Calculated properties

According to BLYP, Ba<sub>2</sub>V<sub>2</sub>Te<sub>2</sub>O<sub>11</sub> in P2<sub>1</sub>/m, #11 has a lattice parameter a of 7.820 Å, a lattice constant b of 7.889 Å, a c of 9.941 Å and an angle β between lattice vectors a and c of 94.28 °.